DFT results

Task: estimate the GGA-PBEsol result for VWRhPd in Pmmm.
Answer: wavenumber of the lowest-lying optical phonon at the Brillouin zone centre (negative if imaginary) 124.2 cm-1

Q: What does GGA-PBEsol give for Cs2MgH4 in I4/mmm?
A: The wavenumber of the lowest-lying optical phonon at the Brillouin zone centre (negative if imaginary) is 62.88 cm-1.

Q: What does r²SCAN give for GaAl3N4 in C2/m (pressure: 4 GPa)?
A: The wavenumber of the lowest-lying optical phonon at the Brillouin zone centre (negative if imaginary) is 207.6 cm-1, the mean phonon thermal conductivity κph at a temperature of 300 K is 30.37 W/m-K and the average κL at 300 K (isotopically pure) is 30.63 W/m-K.

Task: estimate the MACE-MPA-0 (machine-learned potential) result for ZrIrCoAl in F-43m (under biaxial strain of +1.2% in the (001) plane).
Answer: wavenumber of the lowest-lying optical phonon at the Brillouin zone centre (negative if imaginary) 150.5 cm-1

Task: estimate the GGA-PBEsol result for BiCuO2 in P6_3/mmc (in the unit cell of YCuO2).
Answer: wavenumber of the lowest-lying optical phonon at the Brillouin zone centre (negative if imaginary) -31.91 cm-1

Q: What does PET-OMat-S (machine-learned potential) give for Ca3SnS4 in P4/mmm?
A: The wavenumber of the lowest-lying optical phonon at the Brillouin zone centre (negative if imaginary) is 50.31 cm-1.

Q: What does BEEF-vdW give for HfZrSe2Te2 in P2/m?
A: The wavenumber of the lowest-lying optical phonon at the Brillouin zone centre (negative if imaginary) is -80.81 cm-1.

Task: estimate the HSE result for VRh3 in Pm-3m ([001] axis strained uniaxially by -2.4%).
Answer: wavenumber of the lowest-lying optical phonon at the Brillouin zone centre (negative if imaginary) 121.3 cm-1

Task: estimate the GGA-PBEsol result for Al3PTe2 in I4/mmm.
Answer: wavenumber of the lowest-lying optical phonon at the Brillouin zone centre (negative if imaginary) 47.19 cm-1

Task: estimate the SevenNet-0 (machine-learned potential) result for Ta3NbCr2 in P4/mmm (in the unit cell of Ta3NbMo2).
Answer: wavenumber of the lowest-lying optical phonon at the Brillouin zone centre (negative if imaginary) 51.71 cm-1

Task: estimate the GGA-PBEsol result for WNbC2 in Pmm2 (in the unit cell of WMoC2).
Answer: wavenumber of the lowest-lying optical phonon at the Brillouin zone centre (negative if imaginary) 186.5 cm-1

Task: estimate the r²SCAN result for fluorite-type PtSn2 in Fm-3m (under biaxial strain of -1% in the (111) plane).
Answer: wavenumber of the lowest-lying optical phonon at the Brillouin zone centre (negative if imaginary) 123.6 cm-1

Task: estimate the HSE result for Cd4SSeTe2 in R3m (-1% biaxial strain in the (0001) plane).
Answer: wavenumber of the lowest-lying optical phonon at the Brillouin zone centre (negative if imaginary) 25.31 cm-1

Task: estimate the r²SCAN result for YAg2 in I4/mmm.
Answer: wavenumber of the lowest-lying optical phonon at the Brillouin zone centre (negative if imaginary) 102.3 cm-1, basal-plane resistivity due to electron-phonon scattering at 300 K 10.99 μΩ·cm, e-ph resistivity at 300 K (I ∥ c) 11.37 μΩ·cm, electron-phonon coupling constant λ 0.190 and electron mean free path λ (300 K) 16.07 nm

Task: estimate the HSE result for CaSiAs2 in I-42d.
Answer: wavenumber of the lowest-lying optical phonon at the Brillouin zone centre (negative if imaginary) 50.70 cm-1

Q: What does SOGGA give for ScAlN2 in P4/nmm (pressure: 3 GPa)?
A: The wavenumber of the lowest-lying optical phonon at the Brillouin zone centre (negative if imaginary) is 196.4 cm-1.

Task: estimate the GGA-PBEsol result for V2CuGa in P4/mmm.
Answer: wavenumber of the lowest-lying optical phonon at the Brillouin zone centre (negative if imaginary) 184.7 cm-1, basal-plane resistivity due to electron-phonon scattering at 300 K 14.22 μΩ·cm, e-ph resistivity at 300 K (I ∥ c) 35.44 μΩ·cm, electron-phonon coupling constant λ 0.401 and electron mean free path λ (300 K) 5.101 nm

Task: estimate the r²SCAN+D3(BJ)-ATM result for Ba2Mg2SeS3 in Pmm2.
Answer: wavenumber of the lowest-lying optical phonon at the Brillouin zone centre (negative if imaginary) 50.04 cm-1, average ε∞ 4.742 and n_avg (long-wavelength limit, mean over directions) 2.178

Task: estimate the r²SCAN result for TlAlNP in Pmc2_1.
Answer: wavenumber of the lowest-lying optical phonon at the Brillouin zone centre (negative if imaginary) 49.24 cm-1

Task: estimate the r²SCAN result for Ta2O5 in Cmmm ([100], [010] shear strain component = +2.4%).
Answer: wavenumber of the lowest-lying optical phonon at the Brillouin zone centre (negative if imaginary) -31.25 cm-1

Q: What does GGA-PBEsol give for Rb2VI3F in Immm?
A: The wavenumber of the lowest-lying optical phonon at the Brillouin zone centre (negative if imaginary) is 30.02 cm-1.

Q: What does PET-OMat-S (machine-learned potential) give for Re3Ga in Fm-3m (in the unit cell of Mn3Ga)?
A: The wavenumber of the lowest-lying optical phonon at the Brillouin zone centre (negative if imaginary) is 181.9 cm-1.

Q: What does GGA-PBEsol give for BeCuP in R-3m?
A: The wavenumber of the lowest-lying optical phonon at the Brillouin zone centre (negative if imaginary) is 78.81 cm-1 and the in-plane (⊥ c) lattice thermal conductivity at 300 K is 6.021 W/m-K.

Task: estimate the GGA-PBEsol result for Ag2B2STe2Se in C2.
Answer: wavenumber of the lowest-lying optical phonon at the Brillouin zone centre (negative if imaginary) 27.82 cm-1